DFT results

## BaSr5Zn6 intermetallic in Cmmm
r2SCAN results
spectral position of the reflectivity minimum: 690 nm
reflectance at the dip: 59 %

## Fr4BiSbCl12 in P4/mmm, 121Sb Mössbauer spectrum
r2SCAN+rVV10 results
isomer shift (IS) at the Sb site relative to InSb: 4.26 mm/s
electric quadrupole interaction parameter eQV_zz for antimony: 0.78 mm/s
principal EFG component Vzz at the Sb site: -1.77 ×10²¹ V/m²
(Vxx − Vyy)/Vzz at the Sb site: 0.00

## Cs3InO3 in P21/c
r2SCAN+rVV10 shifted to the HSE06 gap results
n (λ = 589 nm, E at 36° to a): 1.86
n (E ∥ b, λ = 589 nm): 1.89
n (λ = 589 nm, E at 41° to c): 1.89

## magnesium telluride (Mg2Te3) in C2/c
r2SCAN+rVV10 results
ΔE(VB1–VB2): 0.22 eV

## radium actinium niobium oxide (Ra2AcNbO6) in C2/m
r2SCAN results
absolute value of the nuclear quadrupole coupling constant of niobium: 4.60 MHz
highest zero-field quadrupole resonance frequency of the Nb nuclei: 0.722 MHz

## KCaI3 (potassium calcium iodide) in Cmcm
r2SCAN+rVV10 shifted to the HSE06 gap results
direct-transition absorption onset at α = 1 × 10⁴ cm⁻¹: 5.01 eV
calculated onset energy in excess of the band gap Eg: 0.39 eV
direct-transition absorption onset at α = 10 × 10⁴ cm⁻¹: 5.65 eV
direct absorption coefficient at 589 nm: 0.00 per μm
theoretical maximum power conversion efficiency of a 0.5 μm thick solar cell from direct absorption: 0.0 %

## Mg13Ga2 intermetallic in P-1
r2SCAN results
principal EFG component Vzz at the Ga site: 3.12 ×10²¹ V/m²
(Vxx − Vyy)/Vzz at the Ga site: 0.62
absolute value of the nuclear quadrupole coupling constant of gallium: 12.9 MHz
highest zero-field quadrupole resonance frequency of the Ga nuclei: 6.84 MHz

## Rb10Au4O3 in I4/mmm
r2SCAN results
calculated direct band gap: 0.47 eV
calculated SOC-corrected band gap: 0.33 eV

## MgVPt2 intermetallic in P4/mmm
r2SCAN results
interband imaginary permittivity ε″ at 3 eV: 15
interband imaginary permittivity ε″ at 5 eV: 8.8

## Sn3AsTe2 in C2/c
HSE06 results
calculated SOC-corrected band gap: 0.00 eV

## gadolinium chromium fluoride (GdCrF6) in R-3
r2SCAN+U shifted to the HSE06 gap results
long-wavelength index of refraction: 1.49
high-frequency dielectric constant: 2.23
n(589 nm): 1.50
birefringence in the long-wavelength limit: 0.007
birefringence (λ = 589 nm): 0.007
Abbe no.: 71

## SrHfS3 (strontium hafnium sulfide) in P21/m
r2SCAN results
energy above the ground-state hull: 68 meV per atom
atomization energy per atom: 5.43 eV atom⁻¹
density ρ: 4.91 g/cm³
spin-orbit-corrected formation energy per atom: -2.028 eV atom⁻¹